Computed values

## Σ31 (7-32)[11-2] symmetric tilt grain boundary in CsCl-type NiAl
r²SCAN results
remark: a lower structure may exist
shortest Al-Al distance: 2.73 Å
shortest Al-Ni distance: 2.27 Å
shortest Ni-Ni distance: 2.37 Å